MgMnB2O5 (space group P-1, #2) by HSE06 => band strength A of the most intense infrared absorption with the HSE06 hybrid functional 1895 km/mol per formula unit, HSE06 total integrated infrared absorption intensity per unit volume 79.51 km/mol per Å³, HSE06 IR intensity ratio I_max/ΣI 27 %, ω_max(Γ) in HSE06 without LO-TO splitting 1483 cm^-1
Ba2GdCu3O6 (space group P4/mmm) by HSE06 => band strength A of the most intense infrared absorption with the HSE06 hybrid functional 1842 km/mol per formula unit, HSE06 total integrated infrared absorption intensity per unit volume 39.01 km/mol per Å³, HSE06 IR intensity ratio I_max/ΣI 26 %, ω_max(Γ) in HSE06 without LO-TO splitting 636 cm^-1
trirutile nickel antimonate by HSE06 => band strength A of the most intense infrared absorption with the HSE06 hybrid functional 1926 km/mol per formula unit, HSE06 total integrated infrared absorption intensity per unit volume 64.38 km/mol per Å³, HSE06 IR intensity ratio I_max/ΣI 30 %, ω_max(Γ) in HSE06 without LO-TO splitting 816 cm^-1